[SCAN+rVV10] CsK4ClI4 [Immm] (remark: doubtful: it includes the strain energy of another functional's geometry): formation energy from the elements = -1.92 eV/atom